Q: What does r2SCAN give for Ag3CuF6 in P21/c?
A: The separation of the two highest valence bands in the VBM spin channel is 0.00 eV.

Q: What does HSE06 give for Cs6 Np1 O6 in R-3, No. 148?
A: The calculated E<sub>g</sub> (direct) is 3.59 eV.

Task: estimate the r2SCAN result for Hf1 Si4 Ti3 in Pm, No. 6.
Answer: Fermi-level density of states 0.24 per eV per atom

Task: estimate the r2SCAN+rVV10 result for Ba3SiAs4 in Pnma.
Answer: E<sub>f</sub> -1.09 eV/atom

Q: What does r2SCAN+U give for MgMn2(PO4)2 in Amm2?
A: The net spin moment is 0.00 μB per atom.

Task: estimate the r2SCAN result for Ru3 Si2 Ta2 in R3m, No. 160.
Answer: hydrostatic pressure coefficient of the energy gap -4.1 meV/GPa, calculated dE_g/d ln V 1.03 eV, calculated logarithmic volume derivative of the minimum direct bandgap 1.94 eV and hydrostatic bulk modulus 249 GPa

Q: What does r2SCAN give for Ti2CoPt in P2/m?
A: The nearest-neighbour Ti–Co distance is 2.49 Å and the nearest-neighbour Ti–Pt distance is 2.66 Å.

Q: What does r2SCAN give for Bi1 Mg1 O6 Pt1 in P4<sub>2</sub>nm, No. 102?
A: The net spin moment is 0.00 μB per atom.

Q: What does r2SCAN+rVV10 give for Li1 Na1 S4 W1 in Cmcm, No. 63?
A: The cohesive energy E<sub>c</sub> including the spin-orbit interaction is 4.23 eV/atom.

Task: estimate the r2SCAN result for the 119Sn Mössbauer spectrum of Ni6Sn2B in Fm-3m.
Answer: δ(Sn) relative to CaSnO<sub>3</sub> or SnO<sub>2</sub> 1.32 mm/s and Mössbauer quadrupole splitting of tin 0.00 mm/s

Q: What does r2SCAN give for Al1 Au4 Mg1 Mn2 in P4/mmm, No. 123 (remark: metallic, and in good metals electrons carry most of the heat)?
A: The ratio of bulk modulus to shear modulus is 3.49, the longitudinal wave velocity is 3.69 km s⁻¹, the speed of sound (transverse waves) is 1.68 km s⁻¹, the average sound velocity is 1.89 km s⁻¹, the Debye temperature is 221 K and the minimum lattice thermal conductivity is 0.60 W/m-K.

Q: What does r2SCAN give for Cu6 In6 La1 in Immm, No. 71?
A: The orbital-resolved DOS at E<sub>F</sub> for La 5d (eV⁻¹ per La atom) is 0.52, the orbital-resolved DOS at E<sub>F</sub> for La 4f (eV⁻¹ per La atom) is 0.078, the orbital-resolved DOS at E<sub>F</sub> for Cu 3d (eV⁻¹ per Cu atom) is 0.066, the orbital-resolved DOS at E<sub>F</sub> for In 5s (eV⁻¹ per In atom) is 0.047 and the orbital-resolved DOS at E<sub>F</sub> for In 5p (eV⁻¹ per In atom) is 0.24.

Task: estimate the r2SCAN result for In1 N2 P1 Zr4 in P-6m2, No. 187.
Answer: mean net atomic charge of Zr from Bader analysis 1.64 e, mean net atomic charge of In from Bader analysis -0.99 e, mean net atomic charge of P from Bader analysis -1.61 e and mean net atomic charge of N from Bader analysis -1.97 e

Q: What does r2SCAN give for tantalum(IV) oxide in I4<sub>1</sub>/a, No. 88?
A: The bulk modulus B<sub>0</sub> is 254 GPa.

Task: estimate the r2SCAN result for Au2 In1 Zn1 in P2<sub>1</sub>/m, No. 11.
Answer: occupation n_5p per In atom 2.2 and E<sub>F</sub>-referenced center of mass of the occupied In 5p partial DOS -3.85 eV

Task: estimate the r2SCAN+rVV10 shifted to the HSE06 gap result for Cl2 O2 Pb4 S1 in C2/m, No. 12.
Answer: 589 nm refractive index along an indicatrix axis inclined at 44° to a 2.51, b-axis refractive index at 589 nm 2.70 and refractive index at 589 nm at 24° to the c axis 2.77

Q: What does r2SCAN+rVV10 give for Ca1 In6 Te10 in C2, No. 5?
A: The average atomic basin volume of calcium from Bader analysis is 15.9 Å³, the average atomic basin volume of indium from Bader analysis is 23.1 Å³ and the average atomic basin volume of tellurium from Bader analysis is 45.4 Å³.

Task: estimate the r2SCAN result for Ca1 Ni2 Si1 in P6<sub>3</sub>/mmc, No. 194.
Answer: occupation n_3d per Ni atom 9.0, E<sub>F</sub>-referenced center of mass of the occupied Ni 3d partial DOS -2.02 eV, occupation n_3p per Si atom 3.5 and E<sub>F</sub>-referenced center of mass of the occupied Si 3p partial DOS -3.58 eV

Task: estimate the r2SCAN+U result for Np1 O4 Zn1 in Cmmm, No. 65.
Answer: principal EFG component V<sub>zz</sub> at the Zn site -8.12 ×10²¹ V/m², asymmetry parameter of the electric field gradient at Zn 0.32, magnitude of e²qQ/h at the Zn site 24.0 MHz and max. NQR freq. (Zn) 7.05 MHz

Task: estimate the r2SCAN+U result for Ni1 O6 W1 Zn2 in P2<sub>1</sub>/c, No. 14.
Answer: hydrostatic pressure coefficient of the energy gap -10.6 meV/GPa, calculated dE_g/d ln V 1.90 eV, calculated logarithmic volume derivative of the minimum direct bandgap 0.94 eV, d ln M/d ln V 0.04 and hydrostatic bulk modulus 180 GPa

Q: What does r2SCAN+rVV10 give for As1 Bi1 O3 in P2<sub>1</sub>/m, No. 11?
A: The nearest-neighbour As–O distance is 1.72 Å and the nearest-neighbour Bi–O distance is 2.14 Å.

Q: What does r2SCAN give for Ac2MgH8 in Imm2?
A: The principal EFG component V<sub>zz</sub> at the Ac site is -8.12 ×10²¹ V/m², the asymmetry parameter of the electric field gradient at Ac is 0.92, the principal EFG component V<sub>zz</sub> at the Mg site is 1.27 ×10²¹ V/m², the asymmetry parameter of the electric field gradient at Mg is 0.60, the magnitude of e²qQ/h at the Mg site is 6.11 MHz and the max. NQR freq. (Mg) is 1.73 MHz.

Task: estimate the r2SCAN+rVV10 result for Hg1 La1 Rb1 Se3 in Cmcm, No. 63.
Answer: CBM effective mass 0.27 m₀

Q: What does r2SCAN give for ThPtAl4Ge2 in R-3m?
A: The R(450 nm) is 50 %, the R(550 nm) is 52 %, the R(633 nm) is 52 % and the R(650 nm) is 51 %.

Q: What does r2SCAN+U give for MnH2CPO6 in C2/m?
A: The bulk modulus B<sub>0</sub> is 59 GPa.

Task: estimate the r2SCAN result for Ca1 Ga1 Mg3 in P2<sub>1</sub>/m, No. 11.
Answer: volume per atom 24.7 Å³ per atom

Q: What does r2SCAN give for Sc2ZrGa2 in P4/mbm?
A: The occupation n_3d per Sc atom is 1.8, the E<sub>F</sub>-referenced center of mass of the occupied Sc 3d partial DOS is -1.43 eV, the occupation n_4d per Zr atom is 3.0, the E<sub>F</sub>-referenced center of mass of the occupied Zr 4d partial DOS is -1.23 eV, the occupation n_4s per Ga atom is 1.2 and the E<sub>F</sub>-referenced center of mass of the occupied Ga 4s partial DOS is -6.47 eV.

Q: What does r2SCAN+rVV10 give for Br6 Ce1 Cu1 in C2/m, No. 12?
A: The volume per atom is 31.5 Å³ per atom.

Q: What does r2SCAN give for Co2 P1 Si1 in P2<sub>1</sub>/c, No. 14?
A: The mean imaginary part of the interband dielectric function from 800 to 2500 nm is 13.

Task: estimate the r2SCAN result for Cu3SbS2 in C2/m.
Answer: orbital-resolved DOS at E<sub>F</sub> for Cu 3d (eV⁻¹ per Cu atom) 0.35, orbital-resolved DOS at E<sub>F</sub> for Sb 5s (eV⁻¹ per Sb atom) 0.026, orbital-resolved DOS at E<sub>F</sub> for Sb 5p (eV⁻¹ per Sb atom) 0.70 and orbital-resolved DOS at E<sub>F</sub> for S 3p (eV⁻¹ per S atom) 0.55

Q: What does r2SCAN + SOC give for Br1 Cl4 Cs5 in I4/m, No. 87?
A: The SOC-induced valence-band spin splitting is 0.00 meV, the linear-in-k valence-band spin-splitting parameter is 0.00 eV Å, the conduction-electron spin splitting is 0.00 meV and the conduction-band spin-splitting coefficient α is 0.00 eV Å.

Task: estimate the r2SCAN result for Ge1 Pt1 Te1 in Pbca, No. 61.
Answer: occupation n_5s per Te atom 1.8, VBM-referenced center of mass of the occupied Te 5s partial DOS -11.87 eV, occupation n_5p per Te atom 4.1 and VBM-referenced center of mass of the occupied Te 5p partial DOS -3.64 eV